First-principles data

YGaS3 [Ama2]; r²SCAN and r²SCAN+rVV10; electronic permittivity 5.02; ionic permittivity 4.28; refractive index 2.24; birefringence 0.299; reflectance below the gap 0.147; electronic polarisability 17.3 Å³ per formula unit
Cr4SiSe8 [F-43m, #216]; HSE06; electronic permittivity 9.32; refractive index 3.05; birefringence 0.000; reflectance below the gap 0.256; electronic polarisability 49.5 Å³ per formula unit
CoLi8O6 [P63cm, #185]; r²SCAN+U and HSE06; electronic permittivity 3.26; ionic permittivity 4.33; refractive index 1.81; birefringence 0.000; reflectance below the gap 0.083; electronic polarisability 14.3 Å³ per formula unit
orthorhombic bismuth titanate [Aea2, #41]; r2SCAN (remark: has imaginary modes); electronic permittivity 6.23; refractive index 2.50; birefringence 0.102; reflectance below the gap 0.183; electronic polarisability 37.2 Å³ per formula unit; highest polar longitudinal frequency 847 cm-1 [observed: Bi4Ti3O12 (phase not stated): refractive index 2.59 (single crystal)]